According to RPBE, the (010) orthorhombic TbSnGe surface (Cmcm) has a H adsorption energy (RPBE) of -0.09 eV. According to RPBE, the (111) cubic MoNi20Zn2B6 surface (F-43m) has a H adsorption energy (RPBE) of -0.51 eV, an OH adsorption energy using the revised PBE functional of Hammer, Hansen and Nørskov of -0.34 eV and a RPBE-calculated ΔE_ads(H) − ΔE_ads(OH) of -0.17 eV.